Calculated properties

crystal & symmetry & system & method & result \\
\hline
LiMg$_3$Ir$_2$GaGe & P$\bar{3}$m1 & (0001) face, slab: large & RPBE & H adsorption energy (RPBE) -0.39 eV; RPBE adsorption energy of CH$_3$ 0.96 eV; RPBE adsorption energy difference ΔE_H − ΔE_CH$_3$ -1.34 eV \\
Sc$_6$Mg$_6$ReAu$_{11}$Sn$_{12}$ & Pm & (1 0 0) face & RPBE & H adsorption energy (RPBE) -0.13 eV; S adsorption energy (RPBE) -0.94 eV; ΔE_H* − ΔE_S* (RPBE) 0.81 eV \\